Formula, Space group, Case, Theory, Remark, Result
structurally amorphous Ti36Si54O10, -, liquid-quenched, r2SCAN on PBEsol geometries, not fully relaxed; a learned potential made the glass, rough relative contribution of titanium to the PDOS at the Fermi level 83 %; rough relative contribution of silicon to the PDOS at the Fermi level 15 %; rough relative contribution of oxygen to the PDOS at the Fermi level 2 %
structurally amorphous Ta48Al12N40, -, liquid-quenched, r2SCAN on PBEsol geometries, a learned potential made the glass, rough relative contribution of tantalum to the PDOS at the Fermi level 89 %; rough relative contribution of aluminum to the PDOS at the Fermi level 2 %; rough relative contribution of nitrogen to the PDOS at the Fermi level 10 %
Cu, "Fm-3m, #225", "randomly distributed Cl_Cu substitutional defects, 5.8 for every 100 atomic sites of the perfect crystal", r2SCAN on PBEsol geometries, -, approximate relative contribution of copper to the PDOS at EF 97 %; approximate relative contribution of chlorine to the PDOS at EF 3 %
TiSi2, "Fddd, #70", "randomly distributed Mo_Ti substitutional defects, c = 11.9/100 per lattice site, or 36% relative to Ti sites only", r2SCAN on PBEsol geometries, -, approximate relative contribution of titanium to the PDOS at EF 51 %; approximate relative contribution of silicon to the PDOS at EF 14 %; approximate relative contribution of molybdenum to the PDOS at EF 34 %
structurally amorphous Mo36Si24N40, -, liquid-quenched, r2SCAN on PBEsol geometries, a learned potential made the glass, rough relative contribution of molybdenum to the PDOS at the Fermi level 87 %; rough relative contribution of silicon to the PDOS at the Fermi level 4 %; rough relative contribution of nitrogen to the PDOS at the Fermi level 9 %
structurally amorphous Ta45Si30C25, -, liquid-quenched, r2SCAN on PBEsol geometries, some light atoms bonded to each other; a learned potential made the glass, rough relative contribution of tantalum to the PDOS at the Fermi level 85 %; rough relative contribution of silicon to the PDOS at the Fermi level 8 %; rough relative contribution of carbon to the PDOS at the Fermi level 6 %
structurally amorphous Ta60Al15N25, -, liquid-quenched, r2SCAN on PBEsol geometries, a learned potential made the glass, rough relative contribution of tantalum to the PDOS at the Fermi level 93 %; rough relative contribution of aluminum to the PDOS at the Fermi level 2 %; rough relative contribution of nitrogen to the PDOS at the Fermi level 5 %
structurally amorphous Ti60W15N25, -, liquid-quenched, r2SCAN on PBEsol geometries, a learned potential made the glass, rough relative contribution of titanium to the PDOS at the Fermi level 80 %; rough relative contribution of tungsten to the PDOS at the Fermi level 18 %; rough relative contribution of nitrogen to the PDOS at the Fermi level 2 %